{"compound": "Cu2CdO4", "space_group": "I41/a", "system": "Cl substituting for O, 1 in 16", "method": "HSE06 hybrid DFT", "calculated largest E_g near the Fermi energy [eV]": 1.403, "calculated E_LUMO − E_HOMO [eV]": 0.000}